crystal	space group	theory	calculated density [g cm⁻³]	average distance from each atom to its closest neighbor [angstrom]	unit-cell parameter a [angstrom]	unit cell dimension c [angstrom]	average of the 6 shortest interatomic distances from the Ru site [angstrom]
Ta2Ru2CN3	P3m1	DFT-PBE	11.06	2.044	3.130	10.93	2.378